DFT results

Within ensemble Monte Carlo (on r²SCAN's valleys corrected by HSE06), chalcopyrite copper aluminum diselenide is found to have a fall of the electrons' velocity between the field of its maximum and twice that field of 25 %, a maximum drift velocity of electrons of 1.82 10⁷ cm/s, a field at which electrons reach 90% of their maximum velocity of 19 kV/cm, an electron mobility along the field by Monte Carlo of 1400 cm²/(V s), a field at the electrons' peak velocity of 26 kV/cm and a mean energy of electrons at 100 kV/cm of 0.583 eV. Within r²SCAN with independent particles and HSE06's gap, at 589 nm, ZnGa2GeN4 in Pmn2_1 is found to have a birefringence at 589 nm, if that lies below the direct gap of 0.024 and a refractive index at 589 nm, if that lies below the direct gap of 2.27. Mg2NiTa2O8 (magnesium nickel tantalum oxide) in C2/m was studied in DFT-r2SCAN, where its density equals 6.73 g/cm³, its energy above competing phases equals 82 meV/atom and its cohesive energy equals 6.31 eV/atom. Within r²SCAN+U, BaCu3Sn4O12 in Im-3 is found to have a net magnetic moment of 0.15 μB per atom.